Calculated properties

[HSE06 on r2SCAN geometries] amorphous Ga-Zn oxide (Ga:Zn = 1:1), Zn atom (bonded to 4 O; 3.85 Å from the defect) at interstitial H (charge -1; as a hydroxyl; nearest metals Zn at 2.4 Å, Ga at 2.4 Å, Zn at 2.4 Å, Zn at 2.6 Å and Ga at 3.2 Å) (remark: such values missed their lab check; a learned potential made the glass; metals trap two of the electrons; includes a lasting rearrangement of the glass; the sign means little, as η is near 1): C_Q (e²qQ/h) of ⁶⁷Zn = -21.4 MHz